Task: estimate the GGA-PBE result for HfWMo2N4 in P2/m (+1% biaxial strain in the (100) plane).
Answer: DOS within ~0.2 eV of EF 0.450 states/eV per atom, strain energy Es 4.318 meV/atom and mean in-plane stress σ∥ (positive = tensile) 6.694 GPa